DFT results

Ti<sub>4</sub>Pt<sub>3</sub>NiGe<sub>4</sub> (R3m) was studied in PET-OMat-S (machine-learned potential), where its elastic constant C44 equals 56.69 GPa, its Poisson's ratio (Hill average) equals 0.317, its longitudinal speed of sound in a polycrystal equals 5.057 km/s, its transverse speed of sound in a polycrystal equals 2.618 km/s and its elastic Debye temperature equals 337.6 K.
Within DFT (r2SCAN), Mg<sub>2</sub>SeTe (R-3m) is found to have a volume of 23.3 Å³ per atom.
Within PET-OMat-S (machine-learned potential), Cd3SSeTe (Imm2) (fixed Hg3SSeTe cell) (remark: without LO-TO splitting) is found to have a top optical phonon of 223 cm⁻¹.
Within DFT (PBEsol), InGa<sub>2</sub>B<sub>2</sub>P<sub>5</sub> (R3m) is found to have a bulk modulus of 94 GPa.
In3AlP2Sb2 (Pmm2) was studied in evGW0@r²SCAN, where its calculated band gap equals 0.78 eV.
Within optB88-vdW, V<sub>5</sub>Ag (Cmmm) is found to have a density of states within about 0.2 eV of the Fermi level of 0.959 states/eV per atom.
Mg<sub>2</sub>ZnN<sub>2</sub> (I4/mmm) (uniaxial strain ε = -2% along [100]) was studied in DFT (PBEsol), where its lowest optical phonon at the zone centre (negative if imaginary) equals 158.6 cm⁻¹, its mean lattice thermal conductivity at 300 K equals 18.23 W/(m K), its lattice thermal conductivity across the c axis at 300 K equals 17.60 W/(m K), its lattice thermal conductivity along the c axis at 300 K equals 19.51 W/(m K) and its mean lattice thermal conductivity at 300 K with a single isotope of each element equals 19.55 W/(m K).
Within PET-OMat-S (machine-learned potential), ZrTiZn<sub>4</sub> (F-43m) (remark: without LO-TO splitting) is found to have a top optical phonon of 288 cm⁻¹.
Within WC, CsRb<sub>3</sub>Te<sub>4</sub> (Pm) (remark: doubtful: it includes the strain energy of another functional's geometry) is found to have an energy of formation of -0.81 eV per atom.
Sc2HfO5 (Cmcm) was studied in PET-MAD-S 1.6 (machine-learned potential), where its lowest optical phonon at the zone centre (negative if imaginary) equals 89.26 cm⁻¹, its mean lattice thermal conductivity at 300 K equals 11.22 W/(m K) and its mean lattice thermal conductivity at 300 K with a single isotope of each element equals 11.25 W/(m K).
Within SCAN, Cu<sub>2</sub>Pt (Fd-3m) is found to have a density of states within about 0.2 eV of the Fermi level of 0.318 states/eV per atom.
BaSrZnTeO6 (F-43m) was studied in DFT (PBEsol), where its mean electron mass equals 0.21 electron masses.
Within mBEEF, Sn<sub>3</sub>S<sub>5</sub>Te (P31m) is found to have a calculated smallest direct gap of 1.300 eV.
ZnCdSe<sub>2</sub> (Cm) was studied in PET-MAD-S 1.6 (machine-learned potential), where its volume equals 25.7 Å³ per atom.
Within hybrid DFT (HSE06), EuGe2-type BaSi<sub>2</sub> (uniaxial strain ε = +1.2% along [0001]) is found to have a density of states within about 0.2 eV of the Fermi level of 0.194 states/eV per atom, a mean Fermi velocity of 6.071 10⁵ m/s, an energy relative to the unstrained cell of 0.875 meV/atom and a uniaxial stress, positive in tension of 0.952 GPa.
Within hybrid DFT (HSE06), SrCu<sub>3</sub>S<sub>2</sub>O<sub>2</sub> (Amm2) (remark: doubtful: it relaxed to a cell whose proportions differ from the given one's by over 8%) is found to have a density of states within about 0.4 eV of the Fermi level of 0.118 states/eV per atom.
Within DFT (PBEsol), Mg<sub>2</sub>Zn<sub>4</sub>SeTe<sub>5</sub> (P3m1) is found to have a volume of 28.6 Å³ per atom.
MgZnSeTe (R3m) was studied in WC, where its calculated band gap equals 1.44 eV.
Within mBJ, Al<sub>2</sub>NP (P3m1) (remark: doubtful) is found to have a hole mass (harmonic mean over directions) of 0.457 m_e.
MgSn<sub>3</sub>O<sub>4</sub> (Amm2) was studied in rVV10, where its volume equals 18.5 Å³ per atom.
Within DFT (PBEsol), TiHfTaGe<sub>6</sub> (P2) is found to have an energy of formation of -0.47 eV per atom.
Within DFT (r2SCAN), Pt<sub>2</sub>IBr<sub>3</sub> (P1) (-1% biaxial strain parallel to (001)) is found to have a longest distance from I to its first shell of neighbours of 2.619 Å and a strain normal to the (001) plane of 1.209 %.
Ni3V2O8 (P-1) was studied in r²SCAN+rVV10, where its energy of formation equals -1.90 eV per atom.
Within DFT (r2SCAN), MgCu<sub>2</sub>In<sub>2</sub>S<sub>5</sub> (Cm) (+3% biaxial strain parallel to (010)) is found to have a lowest optical phonon at the zone centre (negative if imaginary) of 49.92 cm⁻¹.